Computed values

Calculations on the gas-phase reaction Sr(Me-amd)2 + H2O → Sr(OH)(Me-amd) + HMe-amd (Me-amd: N,N'-dimethylacetamidinato) with ωB97M(2)//PBE0-D3(BJ) (remark: not checked against measurements) yield a reaction enthalpy ΔH$_{r}$ at T = 298 K of 35.2 kJ mol⁻¹. Calculations on the gas-phase reaction C6H5NH2 + cyclo[OSiH2OSiH2OSiH2] → C6H5NHSiH2OSiH2OSiH2OH (second reactant: a molecular model of a siloxane ring of three Si; surface modeled: silica) with PBE0-D3(BJ)//ωB97X-D3(BJ) (remark: not checked against measurements) yield an enthalpy change of the reaction at 298 K of 2.4 kJ mol⁻¹. Calculations on the gas-phase reaction SiMe3(NC4H8) + H2O → SiMe2(NC4H8)(OH) + CH4 (NC4H8: pyrrolidino) with CCSD(T)//PBE0-D3(BJ) yield a reaction enthalpy ΔH$_{r}$ at T = 298 K of -111.4 kJ mol⁻¹. Calculations on the gas-phase reaction NbBr3 → NbBr2 + Br with optB88-vdW//PBE0-D3(BJ) (remark: not checked against measurements) yield a reaction enthalpy Δ$_{r}$H at T = 298 K of 369.4 kJ mol⁻¹. Calculations on the gas-phase reaction GeCl3(NEtMe) → GeCl3(NHMe) + C2H4 with PBE0-D3(BJ) (remark: not checked against measurements) yield a reaction enthalpy ΔH$_{r}$ at T = 298 K of 93.4 kJ mol⁻¹ and a reaction entropy ΔS$_{r}$ (298 K, 1 bar) of 169 J/(mol K). With r²SCAN-D4//ωB97X-D3(BJ), we obtain for the gas-phase ligand exchange IrCp(CO)2 + AlCl3 → IrCl(CO)2 + AlCpCl2 (remark: not checked against measurements) an enthalpy change of the reaction at 298 K of 134.9 kJ mol⁻¹. With r²SCAN-D4//ωB97X-D3(BJ), we obtain for the gas-phase reaction Al(CH3CH(CH3)O)(CH3)2 + Si(O)(OSiH3)2 → Al(OSi(OSiH3)2(OCH(CH3)2))(CH3)2 (second reactant: a molecular model of a silanone, which is an Si=O; surface modeled: silica) (remark: not checked against measurements; the new group bends back onto the metal, which a surface may not allow) an enthalpy change of the reaction at 298 K of -338.9 kJ mol⁻¹. Calculations on the gas-phase protolysis SiCl(CH3)3 + CH3OH → Si(CH3)3(OCH3) + HCl with ωB97M-V//ωB97X-D3(BJ) yield an enthalpy change of the reaction at 298 K of 5.0 kJ mol⁻¹, a ΔG of reaction at 100 °C and 1 bar of 8.8 kJ mol⁻¹, a ΔG of reaction at 200 °C and 1 bar of 10.2 kJ mol⁻¹, a ΔG of reaction at 300 °C and 1 bar of 11.6 kJ mol⁻¹ and a ΔG of reaction at 400 °C and 1 bar of 13.0 kJ mol⁻¹. Calculations on the gas-phase reaction C6H5NH2 + cyclo[NHSiH2NHSiH2] → C6H5NHSiH2NHSiH2NH2 (second reactant: a molecular model of a silazane ring of two Si; surface modeled: silicon nitride) with r²SCAN-D4//ωB97X-D3(BJ) (remark: not checked against measurements; a structure keeps a stray imaginary mode) yield an enthalpy change of the reaction at 298 K of -102.9 kJ mol⁻¹. Calculations on the gas-phase reaction Zr(MeCp)(OiPr)3 → Zr(MeCp)H(OiPr)2 + Me2CO with ωB97M-V//PBE0-D3(BJ) (remark: not checked against measurements) yield a reaction enthalpy ΔH$_{r}$ at T = 298 K of 203.4 kJ mol⁻¹, a reaction Gibbs free energy at 298 K and 1 bar of 150 kJ mol⁻¹, a reaction Gibbs free energy at 500 K and 1 bar of 112 kJ mol⁻¹ and a reaction Gibbs free energy at 700 K and 1 bar of 74 kJ mol⁻¹. Calculations on SiH$_{2}$I$_{2}$ + HCl → SiHClI$_{2}$ + H$_{2}$ (gas-phase protonolysis) with r²SCAN-D4//ωB97X-D3(BJ) yield an enthalpy change of the reaction at 298 K of -81.5 kJ mol⁻¹. With r²SCAN-D4//PBE0-D3(BJ), we obtain for the gas-phase reaction GaH2(OEt) → GaH2(OH) + C2H4 (remark: not checked against measurements) a reaction enthalpy ΔH$_{r}$ at T = 298 K of 60.5 kJ mol⁻¹. With PBE0-D3(BJ)//ωB97X-D3(BJ), we obtain for the gas-phase ligand exchange Ru(EtCp)(dmpd) + AlH3 → RuH(EtCp) + AlH2(dmpd) (dmpd: 2,4-dimethylpentadienyl) (remark: not checked against measurements) an enthalpy change of the reaction at 298 K of 224.5 kJ mol⁻¹. With ωB97M-V//ωB97X-D3(BJ), we obtain for the exchange reaction TaF$_{5}$(g) + TiCl$_{4}$(g) → TaClF$_{4}$(g) + TiCl$_{3}$F(g) (remark: not checked against measurements) an enthalpy change of the reaction at 298 K of 4.7 kJ mol⁻¹, a ΔG of reaction at 100 °C and 1 bar of -2.8 kJ mol⁻¹, a ΔG of reaction at 200 °C and 1 bar of -4.9 kJ mol⁻¹, a ΔG of reaction at 300 °C and 1 bar of -7.0 kJ mol⁻¹ and a ΔG of reaction at 400 °C and 1 bar of -9.1 kJ mol⁻¹. With PW6B95-D3(BJ)//ωB97X-D3(BJ), we obtain for the gas-phase silylation Rh(cod)Cp + SiH4 → Rh(SiH3)(cod) + CpH (cod: 1,5-cyclooctadiene) (remark: not checked against measurements) an enthalpy change of the reaction at 298 K of 169.1 kJ mol⁻¹. Calculations on the gas-phase reaction Hf(NEtMe)4 + H2O → Hf(NEtMe)3(OH) + HNEtMe with ωB97M-V//PBE0-D3(BJ) (remark: not checked against measurements) yield a reaction enthalpy ΔH$_{r}$ at T = 298 K of -66.2 kJ mol⁻¹, a reaction Gibbs free energy at 298 K and 1 bar of -78 kJ mol⁻¹, a reaction Gibbs free energy at 500 K and 1 bar of -89 kJ mol⁻¹ and a reaction Gibbs free energy at 700 K and 1 bar of -100 kJ mol⁻¹. With r²SCAN-D4//PBE0-D3(BJ), we obtain for the gas-phase reaction Ga(NEtMe)3 → GaH(NEtMe)2 + MeN=CHMe (remark: not checked against measurements) a reaction enthalpy ΔH$_{r}$ at T = 298 K of 85.3 kJ mol⁻¹. With r²SCAN-D4//ωB97X-D3(BJ), we obtain for the gas-phase reaction MoOF4 + Si(OH)2(OSiH3)2 → MoO(OSi(OH)(OSiH3)2)F3 + HF (second reactant: a molecular model of a geminal silanol; surface modeled: silica) (remark: not checked against measurements; the new group bends back onto the metal, which a surface may not allow) an enthalpy change of the reaction at 298 K of -5.5 kJ mol⁻¹. With optB88-vdW//PBE0-D3(BJ), we obtain for the gas-phase reaction AlH2F → AlH + HF (remark: the same calculation in ωB97M-V missed its lab check) a reaction enthalpy Δ$_{r}$H at T = 298 K of 301.2 kJ mol⁻¹. Calculations on the gas-phase ligand exchange SiHCl3 + Al(N(CH3)2)3 → SiHCl2N(CH3)2 + Al(N(CH3)2)2Cl with r²SCAN-D4//ωB97X-D3(BJ) (remark: not checked against measurements) yield an enthalpy change of the reaction at 298 K of -64.9 kJ mol⁻¹. With PBE0-D3(BJ), we obtain for the gas-phase reaction Ga(OMe) → GaH + HCHO (remark: not checked against measurements) a reaction enthalpy ΔH$_{r}$ at T = 298 K of 224.3 kJ mol⁻¹ and a reaction entropy ΔS$_{r}$ (298 K, 1 bar) of 121 J/(mol K). Calculations on the exchange reaction TaF$_{5}$(g) + BH$_{3}$(g) → TaHF$_{4}$(g) + BH$_{2}$F(g) with r²SCAN-D4//ωB97X-D3(BJ) (remark: not checked against measurements) yield an enthalpy change of the reaction at 298 K of 29.2 kJ mol⁻¹. With r²SCAN-D4//ωB97X-D3(BJ), we obtain for the Pt(acac)2 + Zn(C$_{2}$H$_{5}$)$_{2}$ → Pt(C$_{2}$H$_{5}$)(acac) + Zn(C$_{2}$H$_{5}$)(acac) ligand-transfer reaction in the gas phase (acac: acetylacetonate) (remark: not checked against measurements; a species has a lower, rearranged form) an enthalpy change of the reaction at 298 K of -23.9 kJ mol⁻¹. With PBE0-D3(BJ), we obtain for the gas-phase reaction TiCp2Me2 + NH3 → TiCpMe2(NH2) + CpH (remark: not checked against measurements) a reaction enthalpy ΔH$_{r}$ at T = 298 K of 69.9 kJ mol⁻¹ and a reaction entropy ΔS$_{r}$ (298 K, 1 bar) of 58 J/(mol K). With PBE0-D3(BJ)//ωB97X-D3(BJ), we obtain for the gas-phase abstraction Ru(dmpd)2 + OH → Ru(CH3C(CH2)CHC(CH2)CH2)(dmpd) + H2O (dmpd: 2,4-dimethylpentadienyl) (remark: the same calculation in ωB97M-V missed its lab check on transition metals' reaction enthalpies) an enthalpy change of the reaction at 298 K of -86.2 kJ mol⁻¹. Calculations on the gas-phase reaction Si(NMe2)3(NEtMe) → Si(NHMe)(NMe2)3 + C2H4 with PBE0-D3(BJ) (remark: not checked against measurements) yield a reaction enthalpy ΔH$_{r}$ at T = 298 K of 94.4 kJ mol⁻¹ and a reaction entropy ΔS$_{r}$ (298 K, 1 bar) of 177 J/(mol K). Calculations on the gas-phase reaction Sb(SiMe3)3 + H2O → Sb(SiMe3)2(OH) + SiHMe3 with ωB97M(2)//PBE0-D3(BJ) (remark: not checked against measurements) yield a reaction enthalpy ΔH$_{r}$ at T = 298 K of 61.2 kJ mol⁻¹. With r²SCAN-D4//PBE0-D3(BJ), we obtain for the gas-phase reaction TaI3 → TaI2 + I (remark: not checked against measurements; a ground state's spin is unsure) a reaction enthalpy Δ$_{r}$H at T = 298 K of 321.3 kJ mol⁻¹. Calculations on the gas-phase protolysis Ir(C2H4)2Cp + N2H4 → Ir(NH2NH)(C2H4)2 + CpH with PBE0-D3(BJ)//ωB97X-D3(BJ) (remark: the same calculation in ωB97M-V missed its lab check on transition metals' reaction enthalpies) yield an enthalpy change of the reaction at 298 K of 131.3 kJ mol⁻¹. Calculations on the gas-phase reaction SiCl3OH → SiCl2OH + Cl with r²SCAN+rVV10//PBE0-D3(BJ) (remark: not checked against measurements) yield a reaction enthalpy Δ$_{r}$H at T = 298 K of 456.4 kJ mol⁻¹. With r²SCAN-D4//ωB97X-D3(BJ), we obtain for the exchange reaction WOF$_{4}$(g) + Si$_{2}$H$_{6}$(g) → WH(O)F$_{3}$(g) + SiH$_{3}$SiH$_{2}$F(g) (remark: not checked against measurements) an enthalpy change of the reaction at 298 K of 29.8 kJ mol⁻¹. With r²SCAN-D4//ωB97X-D3(BJ), we obtain for the gas-phase reaction Zr(N(CH3)2)4 + HOSiH2OSiH2OH → Zr(OSiH2OSiH2OH)(N(CH3)2)3 + HN(CH3)2 (second reactant: a molecular model of a pair of neighbouring silanols; surface modeled: silica) (remark: not checked against measurements; a species has a lower, rearranged form) an enthalpy change of the reaction at 298 K of -120.1 kJ mol⁻¹.